Computed values

Q: What does ωB97X-D3(BJ) give for the gas-phase abstraction reaction of SiCl(CH3)3 with SiH3 to give Si(CH3)3 and SiH3Cl?
A: The reaction entropy at 298 K and 1 bar is 8.6 J/(mol K) and the zero-point contribution to the reaction enthalpy is 5.9 kJ/mol.

Q: What does ωB97X-D3(BJ) give for the gas-phase reaction of Mo(C6H6)(CO)2 with NH3 giving the oxidative-addition product MoH(C6H6)(NH2)(CO)2?
A: The reaction entropy at 298 K and 1 bar is -143.5 J/(mol K) and the zero-point contribution to the reaction enthalpy is -0.3 kJ/mol.

Task: estimate the ωB97X-D3(BJ) result for the gas-phase reaction RhF6 + HI → RhF5I + HF (remark: spin-contaminated; a ground state's spin is unsure).
Answer: reaction entropy at 298 K and 1 bar 22.1 J/(mol K) and zero-point contribution to the reaction enthalpy 3.4 kJ/mol

Q: What does ωB97X-D3(BJ) give for the gas-phase protolysis MoH2Cp2 + HI → MoHCp2I + H2?
A: The reaction entropy at 298 K and 1 bar is -25.0 J/(mol K) and the zero-point contribution to the reaction enthalpy is -3.5 kJ/mol.

Q: What does ωB97X-D3(BJ) give for the gas-phase abstraction reaction of TaBr5 with SiH3 to give TaBr4 and SiH3Br?
A: The reaction entropy at 298 K and 1 bar is 16.5 J/(mol K) and the zero-point contribution to the reaction enthalpy is 9.2 kJ/mol.

Q: What does ωB97X-D3(BJ) give for the silylation channel of the gas-phase SiHCl3 + Si2Cl6 reaction leading to SiHCl2SiCl3 + SiCl4?
A: The reaction entropy at 298 K and 1 bar is 4.7 J/(mol K) and the zero-point contribution to the reaction enthalpy is -0.6 kJ/mol.

Q: What does ωB97X-D3(BJ) give for the gas-phase oxidative addition (OA) step [Ir(acac)(CO)] + Si2H6 → [Ir(SiH3)2(acac)(CO)] (acac: acetylacetonate)?
A: The reaction entropy at 298 K and 1 bar is -171.5 J/(mol K) and the zero-point contribution to the reaction enthalpy is 7.8 kJ/mol.

Task: estimate the ωB97X-D3(BJ) result for the gas-phase oxidative addition PtCl2(CO) + HI → PtHCl2I(CO) (remark: a species has a lower, rearranged form).
Answer: reaction entropy at 298 K and 1 bar -141.0 J/(mol K) and zero-point contribution to the reaction enthalpy 7.3 kJ/mol

Q: What does ωB97X-D3(BJ) give for the gas-phase reaction Si(CH3)2(N(CH3)2)2 + Si(OH)(CH3)(OSiH3)2 → Si(CH3)(OSiH3)2(OSi(CH3)2(N(CH3)2)) + HN(CH3)2 (second reactant: a molecular model of a silanol beside a methyl; surface modeled: a low-k organosilicate)?
A: The reaction entropy at 298 K and 1 bar is -49.7 J/(mol K) and the zero-point contribution to the reaction enthalpy is 8.4 kJ/mol.

Task: estimate the ωB97X-D3(BJ) result for the gas-phase protolysis MoH2Cp2 + N2H4 → MoH2(NH2NH)Cp + CpH.
Answer: reaction entropy at 298 K and 1 bar 29.2 J/(mol K) and zero-point contribution to the reaction enthalpy -7.2 kJ/mol

Task: estimate the ωB97X-D3(BJ) result for the gas-phase reaction Si(CH3)3(OCH3) + B(OH)(OSiH3)2 → Si(CH3)3(OB(OSiH3)2) + CH3OH (second reactant: a molecular model of boron's hydroxyl; surface modeled: silica).
Answer: reaction entropy at 298 K and 1 bar -18.1 J/(mol K) and zero-point contribution to the reaction enthalpy -1.2 kJ/mol

Q: What does ωB97X-D3(BJ) give for the gas-phase insertion Pt(CH3)3Cp + SiH2 → Pt(SiH2CH3)(CH3)2Cp?
A: The reaction entropy at 298 K and 1 bar is -174.8 J/(mol K) and the zero-point contribution to the reaction enthalpy is 16.8 kJ/mol.

Task: estimate the ωB97X-D3(BJ) result for the gas-phase reaction HN(CH3)2 + Si(CH3)(OSiH3)3 → CH4 + Si(OSiH3)3(N(CH3)2) (second reactant: a molecular model of a methyl; surface modeled: a low-k organosilicate).
Answer: reaction entropy at 298 K and 1 bar -17.0 J/(mol K) and zero-point contribution to the reaction enthalpy -5.1 kJ/mol

Task: estimate the ωB97X-D3(BJ) result for the gas-phase reaction Ni(CH2CHCH2)2 + HCOOH → Ni(CH2CHCH2)(HCOO) + CH3CHCH2.
Answer: reaction entropy at 298 K and 1 bar 18.8 J/(mol K) and zero-point contribution to the reaction enthalpy -1.1 kJ/mol

Q: What does ωB97X-D3(BJ) give for the gas-phase oxidative addition Ru(CO)3 + CH4 → RuH(CH3)(CO)3?
A: The reaction entropy at 298 K and 1 bar is -140.7 J/(mol K) and the zero-point contribution to the reaction enthalpy is 1.3 kJ/mol.

Task: estimate the ωB97X-D3(BJ) result for the metathesis reaction MoF6 + AlI3 → MoF5I + AlFI2 in the gas phase.
Answer: reaction entropy at 298 K and 1 bar 28.5 J/(mol K) and zero-point contribution to the reaction enthalpy -1.4 kJ/mol

Task: estimate the ωB97X-D3(BJ) result for the gas-phase insertion reaction of SiCl2 with MoO2I2 giving MoO2(SiCl2I)I (remark: a species has a lower, rearranged form).
Answer: reaction entropy at 298 K and 1 bar -161.6 J/(mol K) and zero-point contribution to the reaction enthalpy 4.8 kJ/mol

Task: estimate the ωB97X-D3(BJ) result for the gas-phase reaction RhF6 + N2H4 → Rh(NH2NH)F5 + HF (remark: a species has a lower, rearranged form; a species is a high-lying quartet, not what would really form).
Answer: reaction entropy at 298 K and 1 bar 20.2 J/(mol K) and zero-point contribution to the reaction enthalpy -12.1 kJ/mol

Q: What does ωB97X-D3(BJ) give for the gas-phase ligand exchange Ti(N(CH3)2)4 + AlH(CH3)2 → TiH(N(CH3)2)3 + Al(N(CH3)2)(CH3)2?
A: The reaction entropy at 298 K and 1 bar is -10.8 J/(mol K) and the zero-point contribution to the reaction enthalpy is 5.2 kJ/mol.

Q: What does ωB97X-D3(BJ) give for the gas-phase reaction Hf(CH3O)3Cp + cyclo[CH2SiH2CH2SiH2] → Hf(CH2SiH2CH2SiH2(cyclo[CHCHCHCHCH]))(CH3O)3 (second reactant: a molecular model of a carbosilane ring of two Si; surface modeled: a low-k organosilicate)?
A: The reaction entropy at 298 K and 1 bar is -173.6 J/(mol K) and the zero-point contribution to the reaction enthalpy is 2.8 kJ/mol.

Task: estimate the ωB97X-D3(BJ) result for the gas-phase oxidative addition Ru(CH3)Cp(CO) + SiH2Cl2 → Ru(SiH2Cl)(CH3)CpCl(CO) (remark: the bond is only partly broken in the product).
Answer: reaction entropy at 298 K and 1 bar -199.0 J/(mol K) and zero-point contribution to the reaction enthalpy 13.4 kJ/mol

Q: What does ωB97X-D3(BJ) give for the silylation channel of the gas-phase MoOCl3 + SiHCl3 reaction leading to MoO(SiCl3)Cl2 + HCl?
A: The reaction entropy at 298 K and 1 bar is -27.9 J/(mol K) and the zero-point contribution to the reaction enthalpy is -5.7 kJ/mol.

Task: estimate the ωB97X-D3(BJ) result for the gas-phase ligand exchange Cu(acac)2 + SiH2Cl2 → Cu(acac)Cl + SiH2ClOC(CH3)(CHC(CH3)(O)) (acac: acetylacetonate).
Answer: reaction entropy at 298 K and 1 bar 27.7 J/(mol K) and zero-point contribution to the reaction enthalpy 2.0 kJ/mol

Task: estimate the ωB97X-D3(BJ) result for the gas-phase oxidative addition Ir(acac)(cod) + HCl → IrH(acac)(cod)Cl (acac: acetylacetonate, cod: 1,5-cyclooctadiene).
Answer: reaction entropy at 298 K and 1 bar -150.9 J/(mol K) and zero-point contribution to the reaction enthalpy 15.1 kJ/mol